TaCu2 (P6/mmm, #191), (11-20)-oriented surface, 4.2 Å slab | r2SCAN | DOS within ~0.2 eV of EF: 1.105 states/eV per atom
MnPdTe4 (C2/m, #12), (0 1 0)-oriented surface, 4.0 Å slab | HLE17 | DOS within ~0.2 eV of EF: 0.706 states/eV per atom | spin polarization around the Fermi energy: 7.16 % | maximum local spin moment: 4.096 μB
Fe2Pt2Pd5 (C2/m, #12), (1 0 0)-oriented surface, 8.2 Å slab | HSE06 | DOS within ~0.2 eV of EF: 0.435 states/eV per atom | spin polarization around the Fermi energy: -56.98 % | maximum local spin moment: 3.797 μB
Cu2AlTeSe2 (Cmc2_1, #36), (1 0 0)-oriented surface, 11.8 Å slab | HSE06 | DOS within ~0.2 eV of EF: 0.461 states/eV per atom
TaV2Ru (F-43m, #216), (1 1 0)-oriented surface, 8.6 Å slab | r2SCAN | DOS within ~0.2 eV of EF: 1.017 states/eV per atom
Ir6NiGa5, film, in (001) orientation,, roughly 13 Å in thickness, a {110} face of the cubic parent, outermost gallium substituted with cadmium | PBEsol | DOS within ~0.2 eV of EF: 0.679 states/eV per atom | spin polarization around the Fermi energy: -7.38 % | maximum local spin moment: 0.442 μB
Mg3Ga (P-6m2, #187), (11-20)-oriented surface, 6.4 Å slab | LDA | DOS within ~0.2 eV of EF: 0.416 states/eV per atom
Sc3Te2S2 (C2/m, #12), (1 1 0)-oriented surface, 10.7 Å slab | MS-PBEl | DOS within ~0.2 eV of EF: 0.259 states/eV per atom
Rb2TiF5 (Immm, #71), (0 1 0)-oriented surface, 15.8 Å slab | LDA | DOS within ~0.2 eV of EF: 0.526 states/eV per atom | spin polarization around the Fermi energy: 96.80 % | maximum local spin moment: 0.998 μB
Zr2TiN2 (C2/m, #12) | r²SCAN-L | DOS within ~0.2 eV of EF: 0.418 states/eV per atom
La2YNi (P4mm), (110) surface, 9.8 Å film | SOGGA (remark: doubtful) | DOS within ~0.2 eV of EF: 1.169 states/eV per atom
Ra2AuO3 (Immm, #71) | HSE06 | DOS within ~0.2 eV of EF: 0.060 states/eV per atom
MnFe3Co (Cmmm, #65), (0 1 0)-oriented surface, 9.9 Å slab | HSE06 | DOS within ~0.2 eV of EF: 0.309 states/eV per atom | spin polarization around the Fermi energy: -47.81 % | maximum local spin moment: 3.543 μB
Co2B (dicobalt boride) (I4/mcm, #140), (1 0 0)-oriented surface, 9.8 Å slab | r2SCAN | DOS within ~0.2 eV of EF: 0.704 states/eV per atom | spin polarization around the Fermi energy: -69.89 % | maximum local spin moment: 1.751 μB
Ti3TaMo8 (Immm, #71), (0 0 1)-oriented surface, 4.8 Å slab | PBEsol | DOS within ~0.2 eV of EF: 1.596 states/eV per atom
EuPtGe3 (I4mm, #107) | TASK (remark: doubtful) | DOS within ~0.2 eV of EF: 0.446 states/eV per atom | spin polarization around the Fermi energy: 31.18 %